{"formula": "AuLaO", "sg": "P4/nmm, #129", "xc": "r2SCAN", "mean energy of the longitudinal polar phonons [meV]": 31}
{"formula": "tetradymite-type Bi₂Te₂Se", "xc": "r2SCAN+rVV10 and r2SCAN", "mean energy of the longitudinal polar phonons [meV]": 16}